DFT results

Ta(NH2)F4* + H* → Ta(NH2)F3* + HF* on the N-terminated ε-TaN(10-11) surface
functional: harmonic transition-state theory on rev-vdW-DF2
remark: this method missed its lab check on barriers; a reactant or product has no intact minimum
base-10 logarithm of the per-site forward rate constant in s⁻¹ at 200 °C and unit coverages: -12.0
base-10 logarithm of the per-site forward rate constant in s⁻¹ at 300 °C and unit coverages: -7.5
base-10 logarithm of the per-site forward rate constant in s⁻¹ at 400 °C and unit coverages: -4.4

dissociation of adsorbed CH2CHC into CHCHC* and H* on Si-terminated t-MoSi2(112) (tetragonal)
functional: harmonic transition-state theory on r²SCAN+rVV10//rev-vdW-DF2
remark: the same calculation in rev-vdW-DF2 missed its lab check on barriers
log10 of the forward rate constant in s⁻¹ at 200 °C: -3.1
log10 of the forward rate constant in s⁻¹ at 300 °C: -0.2
log10 of the forward rate constant in s⁻¹ at 400 °C: 1.8
log10 of the site-normalized backward rate constant in s⁻¹ at unit coverages, 300 °C: 0.1

dissociation of adsorbed RuCl(CO)2 into Ru(CO)2* and Cl* on Al-terminated RuAl(100)
functional: harmonic transition-state theory on r²SCAN+rVV10//rev-vdW-DF2
remark: the same calculation in rev-vdW-DF2 missed its lab check on barriers
log10 of the forward rate constant in s⁻¹ at 200 °C: 9.9
log10 of the forward rate constant in s⁻¹ at 300 °C: 10.4
log10 of the forward rate constant in s⁻¹ at 400 °C: 10.8
log10 of the site-normalized backward rate constant in s⁻¹ at unit coverages, 300 °C: 7.7

bond-breaking step that turns adsorbed CH2 into adsorbed CH plus hydrogen adatom on Al/Rh-terminated RhAl(110)
functional: harmonic transition-state theory on r²SCAN+rVV10//rev-vdW-DF2
remark: the same calculation in rev-vdW-DF2 missed its lab check on barriers
log10 of the forward rate constant in s⁻¹ at 200 °C: 6.7
log10 of the forward rate constant in s⁻¹ at 300 °C: 7.8
log10 of the forward rate constant in s⁻¹ at 400 °C: 8.6
log10 of the site-normalized backward rate constant in s⁻¹ at unit coverages, 300 °C: 6.0

the reaction SiHCl* → SiH* + Cl* on Co/Si-terminated CoSi(100)
functional: harmonic transition-state theory on r²SCAN+rVV10//rev-vdW-DF2
remark: the same calculation in rev-vdW-DF2 missed its lab check on barriers; the slab's lower magnetic state isn't used
log10 of the forward rate constant in s⁻¹ at 200 °C: 10.5
log10 of the forward rate constant in s⁻¹ at 300 °C: 10.9
log10 of the forward rate constant in s⁻¹ at 400 °C: 11.1
log10 of the site-normalized backward rate constant in s⁻¹ at unit coverages, 300 °C: 11.8

AlH2(N(CH3)2)* → AlH(N(CH3)2)* + H* on Al/Sc-terminated Al3Sc(111)
functional: harmonic transition-state theory on r²SCAN+rVV10//rev-vdW-DF2
remark: the same calculation in rev-vdW-DF2 missed its lab check on barriers
log10 of the forward rate constant in s⁻¹ at 200 °C: 11.3
log10 of the forward rate constant in s⁻¹ at 300 °C: 11.8
log10 of the forward rate constant in s⁻¹ at 400 °C: 12.1
log10 of the site-normalized backward rate constant in s⁻¹ at unit coverages, 300 °C: 9.0
log10 of the reactive sticking coefficient at 300 °C: 0.0

the reaction SiClI* → SiI* + Cl* on Si-terminated MnP-type RhSi(011) (axes b < a < c)
functional: harmonic transition-state theory on r²SCAN+rVV10//rev-vdW-DF2
remark: the same calculation in rev-vdW-DF2 missed its lab check on barriers
log10 of the forward rate constant in s⁻¹ at 200 °C: 8.6
log10 of the forward rate constant in s⁻¹ at 300 °C: 9.3
log10 of the forward rate constant in s⁻¹ at 400 °C: 9.8
log10 of the site-normalized backward rate constant in s⁻¹ at unit coverages, 300 °C: 9.5

MoO(OH)Cl2* + H* → MoOCl2* + H2O* on the Mo/N-terminated β-Mo2N(001) surface
functional: harmonic transition-state theory on rev-vdW-DF2
remark: this method missed its lab check on barriers
base-10 logarithm of the per-site forward rate constant in s⁻¹ at 200 °C and unit coverages: -7.2
base-10 logarithm of the per-site forward rate constant in s⁻¹ at 300 °C and unit coverages: -3.4
base-10 logarithm of the per-site forward rate constant in s⁻¹ at 400 °C and unit coverages: -0.8
log10 of the site-normalized backward rate constant in s⁻¹ at unit coverages, 300 °C: 9.6

H-transfer step from adsorbed SiH4 to the Mo(110) surface, SiH4* → SiH3* + H*
functional: harmonic transition-state theory on RPBE//rev-vdW-DF2
remark: it probably has a faster way to split; no saddle was found on the path
log10 of the forward rate constant in s⁻¹ at 200 °C: 13.0
log10 of the forward rate constant in s⁻¹ at 300 °C: 13.1
log10 of the forward rate constant in s⁻¹ at 400 °C: 13.1
log10 of the site-normalized backward rate constant in s⁻¹ at unit coverages, 300 °C: 9.5
log10 of the reactive sticking coefficient at 300 °C: 0.0

the reaction acac* → CH3C(O)CHC(CH2)O* + H* on Si-terminated NiSi2(111), acac: acetylacetonate
functional: harmonic transition-state theory on RPBE//rev-vdW-DF2
log10 of the forward rate constant in s⁻¹ at 200 °C: 5.6
log10 of the forward rate constant in s⁻¹ at 300 °C: 6.7
log10 of the forward rate constant in s⁻¹ at 400 °C: 7.5
log10 of the site-normalized backward rate constant in s⁻¹ at unit coverages, 300 °C: 7.6

the reaction SiHF* → SiH* + F* on Si-terminated TaSi2(10-12)
functional: harmonic transition-state theory on rev-vdW-DF2
remark: this method missed its lab check on barriers; the surface itself rearranges
log10 of the forward rate constant in s⁻¹ at 200 °C: 6.0
log10 of the forward rate constant in s⁻¹ at 300 °C: 7.2
log10 of the forward rate constant in s⁻¹ at 400 °C: 8.0
log10 of the site-normalized backward rate constant in s⁻¹ at unit coverages, 300 °C: 7.2

reaction (Cp)* → cyclo[CCHCHCHCH]* + H* on Al/Ni-terminated NiAl(110) precovered with 12.8 Al per nm², 0.94 nm² surface supercell
functional: harmonic transition-state theory on optB88-vdW//rev-vdW-DF2
remark: the same calculation in rev-vdW-DF2 missed its lab check on clean surfaces' barriers; the surface itself rearranges
log10 of the forward rate constant in s⁻¹ at 200 °C: -2.5
log10 of the forward rate constant in s⁻¹ at 300 °C: 0.1
log10 of the forward rate constant in s⁻¹ at 400 °C: 2.0

bond-breaking step that turns adsorbed SiCl3I into adsorbed SiCl2I plus chlorine adatom on Ni/Si-terminated NiSi(111)
functional: harmonic transition-state theory on rev-vdW-DF2
remark: this method missed its lab check on barriers
log10 of the forward rate constant in s⁻¹ at 200 °C: 6.4
log10 of the forward rate constant in s⁻¹ at 300 °C: 7.7
log10 of the forward rate constant in s⁻¹ at 400 °C: 8.5
log10 of the site-normalized backward rate constant in s⁻¹ at unit coverages, 300 °C: -6.8
log10 of the reactive sticking coefficient at 300 °C: -4.4

N-transfer step from adsorbed HCN to the Ru(0001) surface, HCN* → CH* + N*
functional: harmonic transition-state theory on optB88-vdW//rev-vdW-DF2
remark: the same calculation in rev-vdW-DF2 missed its lab check on barriers
log10 of the forward rate constant in s⁻¹ at 200 °C: 6.6
log10 of the forward rate constant in s⁻¹ at 300 °C: 7.7
log10 of the forward rate constant in s⁻¹ at 400 °C: 8.5
log10 of the site-normalized backward rate constant in s⁻¹ at unit coverages, 300 °C: -2.1
log10 of the reactive sticking coefficient at 300 °C: 0.0

H-transfer step from adsorbed SiHCl to the Ni(111) surface, SiHCl* → SiCl* + H*
functional: harmonic transition-state theory on rev-vdW-DF2
remark: this method missed its lab check on barriers; the saddle is mainly another motion than the bond's breaking
log10 of the forward rate constant in s⁻¹ at 200 °C: 11.5
log10 of the forward rate constant in s⁻¹ at 300 °C: 11.7
log10 of the forward rate constant in s⁻¹ at 400 °C: 11.8
log10 of the site-normalized backward rate constant in s⁻¹ at unit coverages, 300 °C: 5.9

Cl-transfer step from adsorbed BCl3 to the Rh(111) surface, BCl3* → BCl2* + Cl*
functional: harmonic transition-state theory on rev-vdW-DF2
remark: this method missed its lab check on barriers
log10 of the forward rate constant in s⁻¹ at 200 °C: 12.2
log10 of the forward rate constant in s⁻¹ at 300 °C: 12.3
log10 of the forward rate constant in s⁻¹ at 400 °C: 12.4
log10 of the site-normalized backward rate constant in s⁻¹ at unit coverages, 300 °C: 5.2
log10 of the reactive sticking coefficient at 300 °C: 0.0

reaction HCl* → Cl* + H* on Si-terminated C54-TiSi2(111) precovered with 7.3 Cl per nm², 1.36 nm² surface supercell
functional: harmonic transition-state theory on rev-vdW-DF2
remark: this method missed its lab check on clean surfaces' barriers; the surface itself rearranges; the layer rearranges into a lower form than its reference; the layer has a lower arrangement that the search missed; counts from the reactant's rearranged layer; the top may be too high, as its layer is in a higher form than the reactant's; may include a further rebuilding of the surface
log10 of the forward rate constant in s⁻¹ at 200 °C: 9.4
log10 of the forward rate constant in s⁻¹ at 300 °C: 9.7
log10 of the forward rate constant in s⁻¹ at 400 °C: 10.0

the reaction SiH2N(CH3)2* → SiHN(CH3)2* + H* on Si-terminated ZrSi2(021) (axes c < a < b)
functional: harmonic transition-state theory on RPBE//rev-vdW-DF2
log10 of the forward rate constant in s⁻¹ at 200 °C: 9.0
log10 of the forward rate constant in s⁻¹ at 300 °C: 9.7
log10 of the forward rate constant in s⁻¹ at 400 °C: 10.2
log10 of the site-normalized backward rate constant in s⁻¹ at unit coverages, 300 °C: 6.5

breakdown of CCHCHCHC already adsorbed on iridium (111) into CHCHCHC* and adsorbed C
functional: harmonic transition-state theory on optB88-vdW//rev-vdW-DF2
remark: the same calculation in rev-vdW-DF2 missed its lab check on barriers
log10 of the forward rate constant in s⁻¹ at 200 °C: -5.1
log10 of the forward rate constant in s⁻¹ at 300 °C: -2.1
log10 of the forward rate constant in s⁻¹ at 400 °C: 0.1
log10 of the site-normalized backward rate constant in s⁻¹ at unit coverages, 300 °C: 4.6

dissociation of Al(CH3CH(CH2)CH3)I2* into Al(CH3CH(CH2)CH3)I* and I* on Al-terminated Al3Ta(110)
functional: harmonic transition-state theory on RPBE//rev-vdW-DF2
log10 of the forward rate constant in s⁻¹ at 200 °C: 11.3
log10 of the forward rate constant in s⁻¹ at 300 °C: 11.6
log10 of the forward rate constant in s⁻¹ at 400 °C: 11.7
log10 of the site-normalized backward rate constant in s⁻¹ at unit coverages, 300 °C: 11.1
log10 of the reactive sticking coefficient at 300 °C: 0.0

TiI3* → TiI2* + I* step on the Al-terminated γ-TiAl(110) slab
functional: harmonic transition-state theory on rev-vdW-DF2
remark: this method missed its lab check on barriers
log10 of the forward rate constant in s⁻¹ at 200 °C: 8.8
log10 of the forward rate constant in s⁻¹ at 300 °C: 9.4
log10 of the forward rate constant in s⁻¹ at 400 °C: 9.8
log10 of the site-normalized backward rate constant in s⁻¹ at unit coverages, 300 °C: 11.2

the reaction SiClI* → SiCl* + I* on Si-terminated PtSi(011) (axes b < a < c)
functional: harmonic transition-state theory on r²SCAN+rVV10//rev-vdW-DF2
remark: the same calculation in rev-vdW-DF2 missed its lab check on barriers
log10 of the forward rate constant in s⁻¹ at 200 °C: 12.0
log10 of the forward rate constant in s⁻¹ at 300 °C: 12.1
log10 of the forward rate constant in s⁻¹ at 400 °C: 12.2
log10 of the site-normalized backward rate constant in s⁻¹ at unit coverages, 300 °C: 6.5

reaction Al(CH3CH(CH2)CH3)2(iPr-amd)* → Al(CH3CH(CH2)CH3)2* + iPr-amd* on Al/Co-terminated CoAl(110), iPr-amd: N,N'-diisopropylacetamidinate
functional: harmonic transition-state theory on rev-vdW-DF2
remark: this method missed its lab check on barriers
log10 of the forward rate constant in s⁻¹ at 200 °C: 7.2
log10 of the forward rate constant in s⁻¹ at 300 °C: 8.3
log10 of the forward rate constant in s⁻¹ at 400 °C: 9.1
log10 of the site-normalized backward rate constant in s⁻¹ at unit coverages, 300 °C: 0.9
log10 of the reactive sticking coefficient at 300 °C: -0.7

H-transfer step from adsorbed SiHF3 to the W(110) surface, SiHF3* → SiF3* + H*
functional: harmonic transition-state theory on rev-vdW-DF2
remark: this method missed its lab check on barriers; it probably has a faster way to split; no saddle was found on the path
log10 of the forward rate constant in s⁻¹ at 200 °C: 12.4
log10 of the forward rate constant in s⁻¹ at 300 °C: 12.6
log10 of the forward rate constant in s⁻¹ at 400 °C: 12.7
log10 of the site-normalized backward rate constant in s⁻¹ at unit coverages, 300 °C: -0.7
log10 of the reactive sticking coefficient at 300 °C: -1.0

dissociation of adsorbed WO2I2 into WOI2* and O* on Si-terminated t-WSi2(112) (tetragonal)
functional: harmonic transition-state theory on r²SCAN+rVV10//rev-vdW-DF2
remark: the same calculation in rev-vdW-DF2 missed its lab check on barriers; the surface itself rearranges; an earlier saddle may be higher; no saddle was found on the path
log10 of the forward rate constant in s⁻¹ at 200 °C: 9.1
log10 of the forward rate constant in s⁻¹ at 300 °C: 9.9
log10 of the forward rate constant in s⁻¹ at 400 °C: 10.4
log10 of the site-normalized backward rate constant in s⁻¹ at unit coverages, 300 °C: 6.1
log10 of the reactive sticking coefficient at 300 °C: 0.0

reaction cyclo[CH2CH2CHCHCH]* → CpH* + H* on Ni-terminated δ-Ni2Si(100) (axes b < a < c)
functional: harmonic transition-state theory on RPBE//rev-vdW-DF2
log10 of the forward rate constant in s⁻¹ at 200 °C: 11.0
log10 of the forward rate constant in s⁻¹ at 300 °C: 11.3
log10 of the forward rate constant in s⁻¹ at 400 °C: 11.5
log10 of the site-normalized backward rate constant in s⁻¹ at unit coverages, 300 °C: 8.5

the reaction CH3CH2CH2C* → CH3CH2CHC* + H* on N/Ti-terminated TiN(100)
functional: harmonic transition-state theory on optB88-vdW//rev-vdW-DF2
remark: the same calculation in rev-vdW-DF2 missed its lab check on barriers
log10 of the forward rate constant in s⁻¹ at 200 °C: 4.0
log10 of the forward rate constant in s⁻¹ at 300 °C: 5.6
log10 of the forward rate constant in s⁻¹ at 400 °C: 6.6
log10 of the site-normalized backward rate constant in s⁻¹ at unit coverages, 300 °C: 8.2

the reaction CH3C(O)O* → CH2C(O)O* + H* on Co(0001)
functional: harmonic transition-state theory on RPBE//rev-vdW-DF2
log10 of the forward rate constant in s⁻¹ at 200 °C: -5.0
log10 of the forward rate constant in s⁻¹ at 300 °C: -2.1
log10 of the forward rate constant in s⁻¹ at 400 °C: 0.0
log10 of the site-normalized backward rate constant in s⁻¹ at unit coverages, 300 °C: 7.4

reaction Ir(EtCp)* → Ir* + (EtCp)* on Al/Ir-terminated IrAl(110)
functional: harmonic transition-state theory on rev-vdW-DF2
remark: this method missed its lab check on barriers; the barrier may be too low, as DFT didn't follow the whole path; a much lower path may exist; DFT didn't follow the whole path
log10 of the forward rate constant in s⁻¹ at 200 °C: -10.5
log10 of the forward rate constant in s⁻¹ at 300 °C: -6.5
log10 of the forward rate constant in s⁻¹ at 400 °C: -3.7
log10 of the site-normalized backward rate constant in s⁻¹ at unit coverages, 300 °C: 2.9

the reaction AlFI2* → AlI2* + F* on Al-terminated Al3Ti(110)
functional: harmonic transition-state theory on RPBE//rev-vdW-DF2
log10 of the forward rate constant in s⁻¹ at 200 °C: 8.2
log10 of the forward rate constant in s⁻¹ at 300 °C: 9.0
log10 of the forward rate constant in s⁻¹ at 400 °C: 9.6
log10 of the site-normalized backward rate constant in s⁻¹ at unit coverages, 300 °C: 11.2
log10 of the reactive sticking coefficient at 300 °C: 0.0

reaction Ru(acac)3* → Ru(CH3C(O)CC(CH3)O)(acac)2* + H* on Ru/Si-terminated CsCl-type RuSi(110), acac: acetylacetonate
functional: harmonic transition-state theory on optB88-vdW//rev-vdW-DF2
remark: the same calculation in rev-vdW-DF2 missed its lab check on barriers; the barrier may be too low, as DFT didn't follow the whole path
log10 of the forward rate constant in s⁻¹ at 200 °C: 5.8
log10 of the forward rate constant in s⁻¹ at 300 °C: 7.2
log10 of the forward rate constant in s⁻¹ at 400 °C: 8.3
log10 of the site-normalized backward rate constant in s⁻¹ at unit coverages, 300 °C: -6.4
log10 of the reactive sticking coefficient at 300 °C: -4.5